DFT (LDA) gives an In(Ge) center (site 1 of 2) in trigonal GaGe2SbTe5 (space group P3m1) (doped with 25% indium) an average DOS within approximately ±0.4 eV of the Fermi level of 0.305 states/eV per atom. DFT (r2SCAN) predicts that a N(B) center in cubic LaB12 (lanthanum dodecaboride) (space group Fm-3m) (doped with 2.08% nitrogen) has an average DOS within approximately ±0.4 eV of the Fermi level of 0.093 states/eV per atom. revPBE gives monoclinic C5Nb2TaW3 (space group Cm) an average DOS within approximately ±0.4 eV of the Fermi level of 0.384 states/eV per atom. DFT (LDA) predicts that a Te(Se) center (site 1 of 6) in trigonal NbS2Se6W3 (space group P3m1) (sublattice concentration 1/18) has an average DOS within approximately ±0.4 eV of the Fermi level of 0.246 states/eV per atom. DFT-PBE predicts that monoclinic Ge3Sn5 (space group Cm) has an average DOS within approximately ±0.4 eV of the Fermi level of 0.174 states/eV per atom. RPBE predicts that hexagonal close-packed magnesium has an average DOS within approximately ±0.4 eV of the Fermi level of 0.393 states/eV per atom. DFT (LDA) predicts that rhombohedral CoFe (space group R-3m) (remark: doubtful) has an average DOS within approximately ±0.4 eV of the Fermi level of 0.653 states/eV per atom and a spin polarisation of the electronic states near the Fermi level of -54.68 %. rev-vdW-DF2 gives TaSiAs (space group P4/nmm) an average DOS within approximately ±0.4 eV of the Fermi level of 0.250 states/eV per atom. DFT (LDA) predicts that GeSi5C5Sn (space group P3m1) has an average DOS within approximately ±0.4 eV of the Fermi level of 0.156 states/eV per atom. DFT (r2SCAN) gives a neutral Fe vacancy in FeCo2NiB2 (space group Cm) (36-atom cell) an average DOS within approximately ±0.4 eV of the Fermi level of 0.679 states/eV per atom, a spin polarisation of the electronic states near the Fermi level of -61.14 %, a total spin moment m_s of the cell of 29.98 μB and a largest on-site spin moment of 2.550 μB. PBE+D3(BJ) predicts that a neutral In(Sb) center in tetragonal BiIn2Sb (space group P4mm) (supercell size: 32 atoms) has an average DOS within approximately ±0.4 eV of the Fermi level of 0.366 states/eV per atom. DFT (LDA) gives Si2CGe (space group P3m1) (remark: doubtful) an average DOS within approximately ±0.4 eV of the Fermi level of 0.147 states/eV per atom. DFT-PBE predicts that monoclinic CSi5 (space group C2/m) has an average DOS within approximately ±0.4 eV of the Fermi level of 0.107 states/eV per atom. DFT-PBE gives a P(C) center (next to 6 Nb) in trigonal AlCHfNb (space group P-3m1) (sublattice concentration 1/8) an average DOS within approximately ±0.4 eV of the Fermi level of 0.383 states/eV per atom. optB88-vdW gives monoclinic S4SnTa (space group P2/m) an average DOS within approximately ±0.4 eV of the Fermi level of 0.317 states/eV per atom. r²SCAN+rVV10 predicts that Fe3CoPt5Ni3 (space group P2/m) has an average DOS within approximately ±0.4 eV of the Fermi level of 0.534 states/eV per atom, a spin polarisation of the electronic states near the Fermi level of -44.50 % and a largest on-site spin moment of 3.466 μB. DFT-PBEsol predicts that a neutral v(Si) center in orthorhombic Ge2HfSi2Ti (space group F222) (supercell size: 36 atoms) has an average DOS within approximately ±0.4 eV of the Fermi level of 0.441 states/eV per atom. rev-vdW-DF2 gives monoclinic PtSe4Sn (space group P2/m) an average DOS within approximately ±0.4 eV of the Fermi level of 0.167 states/eV per atom. vdW-DF-C09 gives a Sb(S) center (site 4 of 4) in monoclinic MoS2Te2W (space group Pm) (doped with 25% antimony) an average DOS within approximately ±0.4 eV of the Fermi level of 0.373 states/eV per atom. DFT-PBE predicts that a Sb(Ta) center in hexagonal MoS2TaTe2 (space group P-6m2) (sublattice concentration 1/4) has an average DOS within approximately ±0.4 eV of the Fermi level of 0.336 states/eV per atom. LDA (VWN) predicts that a Zn(Al) center in B2 cobalt aluminide (doped with 12.5% zinc) has an average DOS within approximately ±0.4 eV of the Fermi level of 0.455 states/eV per atom. DFT-PBEsol predicts that tetragonal Al2NbNi (space group I-4m2) has an average DOS within approximately ±0.4 eV of the Fermi level of 0.812 states/eV per atom. DFT-PBE gives Bi substituting for Hf in HfZrN2 (space group P-3m1) (1 in 8) an average DOS within approximately ±0.4 eV of the Fermi level of 0.254 states/eV per atom. DFT (r2SCAN) gives a neutral v(Ti) center (site 2 of 2) in rhombohedral CHf2N4Ti3 (space group R-3m) (supercell size: 40 atoms) an average DOS within approximately ±0.4 eV of the Fermi level of 0.346 states/eV per atom.